Cr2Co (space group Fd-3m), -1% biaxial strain in the (111) plane / r²SCAN+rVV10 / average volume per atom: 11.0 Å3/atom
In3GaAs3Bi (space group R3m) / PBEsol / average volume per atom: 29.0 Å3/atom
ScNbMn2 (space group #123) / PBEsol / average volume per atom: 14.6 Å3/atom
Y4Ti4SiGe3 (space group #107) / PBEsol / average volume per atom: 20.2 Å3/atom
Mg4ZnCd3Al4 (space group P-43m) / MS-PBEl / average volume per atom: 21.9 Å3/atom
Pt2Ga2Al (space group #164) / GAM / average volume per atom: 16.8 Å3/atom
Cd3Mg3S4Se2 (space group P3m1) / PBEsol / average volume per atom: 24.8 Å3/atom
Ge3Si7 (space group #160), -0.75% equibiaxial strain in (0001) / GFN1-xTB (tight binding) / average volume per atom: 22.4 Å3/atom